Computed values

| Crystal | System | Method | Remark | ΔI_IR gained per cell (equal-height single line) [km/mol] |
|---|---|---|---|---|
| OH-terminated α-cristobalite SiO2(101) with 4.9 single Si-OH groups per nm² | gain peak (mostly the O-H stretch of hydrogen-bonded OH bonded to Si; the lower in wavenumber of 2 such) in the infrared difference spectrum (after less before, reacting groups only, field normal to the surface, 20 cm-1 line width) of the step Hf-O-H* + InMe3 → Hf-O-InMe2* + CH4 (earlier: HfCl4 binds at O-H and loses Cl as HCl, then H2O replaces the grafted group's Cl with OH, releasing HCl (three times)), 1.6 nm² surface cell | r2SCAN+rVV10 | not checked against measurements; the product may have lower forms | 420 |
| clean (0001) surface of ruthenium | gain peak (mostly the symmetric C-H stretch of CH2 bonded to O and Ru) in the infrared difference spectrum (after less before, reacting groups only, field normal to the surface, 20 cm-1 line width) of the step OMe* → H2C=O* + H* (earlier: OMe is adsorbed alone), 1.0 nm² surface cell | r2SCAN+rVV10 | not checked against measurements; the product may have lower forms | 8.0 |
| dimerized Ge(100) slab (2×1 reconstruction, one terminal H per dimer atom) | gain peak (mostly the umbrella of CH3 bonded to C) in the infrared difference spectrum (after less before, reacting groups only, field normal to the surface, 20 cm-1 line width) of the step Ge-H* + Hf(NEtMe)4 → Ge-NEtMe* + HfH(NEtMe)3, 1.3 nm² surface cell | r2SCAN+rVV10 | not checked against measurements; the product may have lower forms | 11 |
| dimerized Si(100) slab (2×1 reconstruction, one terminal H per dimer atom) | gain peak (mostly the antisymmetric C-H stretch of CH3 bonded to C) in the infrared difference spectrum (after less before, reacting groups only, field normal to the surface, 20 cm-1 line width) of the step Si-H* + Ru(EtCp)(dmpd) → Si-Ru(EtCp)* + Hdmpd (dmpd = 2,4-dimethylpentadienyl), 1.2 nm² surface cell | r2SCAN+rVV10 | not checked against measurements; the product may have lower forms | 4.7 |